gas-phase dissociative ionization e⁻ + Sn(NHMe)(NEtMe) → Sn(NHMe) + NEtMe⁺ (rearranged) + 2 e⁻ by ωB97M-V//ωB97X-D3(BJ) (remark: not checked against measurements) -> thermochemical threshold energy at 0 K 7.79 eV